First-principles data

r2SCAN meta-GGA run on orthorhombic zirconium sulfide Zr9S (Fddd), wavelength: 633, thickness: 10 finished: volume-normalized absorption cross-section of a small spherical particle in water, averaged over λ = 400–700 nm = 14.0 μm² per μm³, volume-normalized absorption cross-section of a small spherical particle in water, averaged over λ = 700–1350 nm = 4.3 μm² per μm³, ⟨ε2^inter⟩ (λ = 800–2500 nm) = 53.5
r2SCAN meta-GGA run on triclinic calcium palladium platinum oxide Ca6Pd3PtO12 (10-1) surface (P-1) finished: surface energy = 0.88 J/m²
r2SCAN meta-GGA run on cubic LiPd2Al4 intermetallic (Fd-3m) finished: absolute reflectance anisotropy between polarizations at 800 nm = 0 points
r2SCAN meta-GGA run on hexagonal lutetium aluminum oxide LuAlO3 (P6_3cm) finished: net magnetic moment μ = 0.00 μ_B/atom
r2SCAN meta-GGA run on rhombohedral ZnSiF6 (01-12) surface (R-3) finished: surface energy = 0.44 J/m²
r2SCAN meta-GGA run on tetragonal calcium vanadium oxide Ca2V2O7 (P4_12_12), temperature: 300 finished: isotropic average of the lattice thermal conductivity tensor at 300 K without isotopic disorder (phonon Boltzmann equation, r2SCAN meta-GGA) = 1.96 W/(m·K), four-phonon contribution to the total scattering rate of heat-carrying phonons at 300 K (BTE, r2SCAN) = 15.8 %, cutoff MFP giving half of the total lattice thermal conductivity at 300 K by the BTE with the r2SCAN meta-GGA = 16.5 nm
r2SCAN meta-GGA run on orthorhombic GeSiO4 (Cmmm) finished: mass per unit volume = 5.35 g/cm³, signed distance to the hull of all other phases (positive above) = 95 meV atom⁻¹, atomization energy per atom = 5.64 eV atom⁻¹
Boltzmann equation in PET-MAD, on a structure that the potential relaxed and DFT didn't run on trigonal copper scandium sulfide CuScS2 (P3m1), temperature: 300 finished: κC/(κP + κC) at 300 K (phonon BTE, ML potential) = 3.24 %, 4-phonon scattering normalised by total scattering for heat-transporting modes at 300 K (phonon Boltzmann equation, MLFF) = 11.1 %, κ-weighted median phonon MFP (MLIP, BTE, 300 K) = 46.4 nm, BTE-calculated a-axis lattice thermal conductivity κL at T = 300 K using a machine learning potential (MLP) = 4.77 W/(m·K), lattice thermal conductivity along the b axis at 300 K from the Boltzmann transport equation with a machine-learning potential = 4.77 W/(m·K), lattice thermal conductivity along the c axis at 300 K (BTE, MLIP) = 3.69 W/(m·K)
r²SCAN+U, with HSE06's ε∞ run on monoclinic cobalt tin niobium oxide CoSnNb2O8 (C2/m) finished: static k value = 56.5
r2SCAN meta-GGA run on trigonal PdAl3O6H2 (P-3m1) finished: spectral bandwidth of optical hyperbolicity = 0.77 eV, C* value in CIELAB colour space = 3, L* = 39, a* (redness/greenness) = 2, yellowness (b*) = -2, minimum plasma energy over polarizations = 0.02 eV
DFT (PBEsol) run on cubic Li2MgGa intermetallic (F-43m), (110) face finished: work function = 3.86 eV
r2SCAN meta-GGA run on orthorhombic tantalum niobium indium antimonide Ta2Nb4InSb (Pmmm) finished: E_form = -0.15 eV atom⁻¹
r²SCAN+rVV10 run on KGaS2 (C2/c), (001) surface finished: surface energy = 0.37 J/m²
r²SCAN+U run on tetragonal magnesium nickel oxide MgNi3O4 (I4/mmm) finished: bulk modulus B = 201 GPa
r²SCAN+rVV10 run on trigonal Sn3SbAs2 (12-32) surface (P-3m1) finished: surface energy = 0.66 J/m²
r²SCAN+rVV10 run on 4H-SnS2 (P6_3mc) finished: E_form = -0.52 eV atom⁻¹ [experiment: SnS2 (P-3m1): formation enthalpy = -153.5 kJ/mol (298 K)]
r²SCAN+U run on monoclinic barium chromium vanadium oxide BaCr2VO6 (C2/m) finished: highest magnetic moment on any atom = 2.36 μ_B, net magnetization = 0.00 T, E(lowest non-FM order) − E(FM) = -28 meV per magnetic atom
r2SCAN meta-GGA run on cubic Lu3HfCu4Sn4 intermetallic (P-43m) finished: ρ(300 K) = 19.8 uOhm cm
HSE06 hybrid DFT run on cubic Mg4Se3S (P-43m), temperature: 300 finished: component of the lattice thermal conductivity tensor along c at 300 K (DFT-HSE06, BTE) = 16.60 W/(m·K)
HSE06 hybrid DFT run on monoclinic PtGaSnIrS2 (P2_1) finished: calculated Eg = 0.91 eV
HSE06 hybrid DFT run on orthorhombic Ag3AsS4 (Pmn2_1) finished: calculated Eg = 1.57 eV
linear response in r²SCAN run on cubic zirconium niobium nitride ZrNb3N3 (Pm-3m), spin-orbit: if heavy finished: EPC constant λ (r2SCAN, SOC-corrected where applicable) = 0.81
AMSET (on r²SCAN's bands) run on cubic zirconium tungsten oxide ZrW2O8 (P2_13), wavelength: 193, thickness: 1200, diameter: 40, bias: 3, gap: HSE06, bands: semilocal finished: electron mobility in the photodiode = 3.2 cm²/Vs, hole drift mobility in the photodiode = 1.0 cm²/Vs
phonons at Γ and the response to a field (r²SCAN) run on LiMg2InSb4 (Pc), temperature: 600, bands: hse06, carriers: holes, doping: 19 finished: static dielectric constant εs (AMSET input) = 20.6, effective polar phonon energy = 17 meV
an independent-particle absorption spectrum (r²SCAN+rVV10, shifted to HSE06's gap) run on hexagonal InBO2 (P-6m2) finished: calculated offset of the absorption edge above Eg = 0.60 eV, Δn(589 nm) = 0.465, refractive index at 589 nm = 2.59
r2SCAN meta-GGA run on tetragonal CaSnBi2 intermetallic (I-42d) finished: net magnetic moment μ = 0.00 μ_B/atom
r2SCAN meta-GGA run on rhombohedral aluminum carbide Al6C5 (11-23) surface (R-3c) finished: work function = 3.83 eV
HSE06, intrinsic part, bands filled at 300 K run on MnP-type IrSi finished: spin Hall conductivity σSH from the HSE06 hybrid functional = 129 ħ/e S/cm, unconventional spin Hall conductivity (HSE06, spin polarisation along the spin flow) = 172 ħ/e S/cm
r²SCAN+rVV10 run on tetragonal magnesium cadmium sulfide MgCd4S5 (210) surface (I-4) finished: surface energy = 0.62 J/m²
r²SCAN+rVV10 run on orthorhombic vanadium tungsten oxide V2WO8 (Pmmn) finished: mass per unit volume = 4.90 g/cm³, signed distance to the hull of all other phases (positive above) = 29 meV atom⁻¹, atomization energy per atom = 6.15 eV atom⁻¹
r2SCAN meta-GGA run on RuCd2Sb (P42/mnm) finished: E_form = 0.01 eV atom⁻¹
r²SCAN+rVV10 run on orthorhombic RhSn3 intermetallic (Cmce) finished: mass per unit volume = 8.84 g/cm³, signed distance to the hull of all other phases (positive above) = 17 meV atom⁻¹, atomization energy per atom = 4.37 eV atom⁻¹, N(EF) = 0.28 per eV per atom